DFT results

cubic Ni (Fm$\bar{3}$m, #225) (spin-unpolarized) was studied in PW91 (remark: doubtful: it includes the strain energy of another functional's geometry), where its total energy minus that of the run with ferromagnetic starting moments equals 56.61 meV per Ni atom.
rhombohedral ordered Cd$_{0.5}$Zn$_{0.5}$Se (R3m, #160) (+3% biaxial strain parallel to (0001)) was studied in PBEsol+D3, where its ΔE vs. the undeformed cell equals 12.99 meV atom⁻¹ and its mean in-plane stress σ$_∥$ (positive = tensile) equals 2.686 GPa.
hexagonal PTa (P$\bar{6}$m2, #187) was studied in WC, where its electronic DOS in a window of about ±0.2 eV centered on the Fermi energy equals 0.147 states/eV per atom.
Within PW91, rock salt CNb is found to have an electronic DOS in a window of about ±0.2 eV centered on the Fermi energy of 0.384 states/eV per atom and a mean Fermi speed of 7.779 10⁵ m/s.